First-principles data

Crystal	Symmetry	System	Functional	Remark	Result
MoMnFeGa	F-43m	(110) slab, 8.2 Å film	PBEsol+DMFT	-	largest long-lived d-shell local moment in the paramagnetic state 2.769 Bohr magnetons; instantaneous d-shell moment (maximum over sites) 3.142 Bohr magnetons
Zn<sub>5</sub>STe<sub>4</sub>	Imm2	(100) slab, 8.4 Å film	DFT-HSE06	-	EA 3.12 eV
NiSe2O5	C2/c	neutral O vacancy (site 1 of 3), 32-atom cell	r2SCAN+rVV10	-	M<sub>tot</sub> per cell 0.000 Bohr magnetons; maximum local spin moment 1.694 Bohr magnetons
Ba<sub>6</sub>NO<sub>3</sub>F<sub>2</sub>	C2/m	(010) slab, 5.9 Å film	DFT-r2SCAN	-	WF 2.19 eV
HfPt2NiSi4	Pm	Au substituting for Pt (9-fold site), 1 in 8	TM	-	near-Fermi-level density of states (DOS, window half-width ≈ 0.4 eV) 0.363 states/eV per atom
Ta3W4	I4/mmm	neutral Ta vacancy (8-fold site), 35-atom cell, Ta-rich	r2SCAN+SOC	doubtful: it includes the strain energy of another functional's geometry	defect formation energy 5.17 eV
LaCu<sub>3</sub>P<sub>2</sub>	C2/m	-	SOGGA	-	calculated electronic band gap 0.00 eV
SrPd<sub>2</sub>In	P6<sub>3</sub>/mmc	-	DFT-HSE06	-	near-Fermi-level density of states (DOS, window half-width ≈ 0.2 eV) 0.413 states/eV per atom